First-principles data

Formula	Case	Functional	Rh-N distance (new bond in the first product) [Å]	Rh-N Mayer bond order (new bond in the first product)	Hirshfeld charge on the Rh in the first product [e]	Si-N distance (new bond in the second product) [Å]	Si-N Mayer bond order (new bond in the second product)	Hirshfeld charge on the Si in the second product [e]
the gas-phase ligand exchange Rh(Me-amd)(CO)2 + SiH3N(CH3)2 → Rh(N(CH3)2)(CO)2 + SiH3N(C(CH3)(NCH3))(CH3)	Me-amd: N,N'-dimethylacetamidinate	ωB97X-D3(BJ)	1.91	0.80	0.22	1.76	1.14	0.32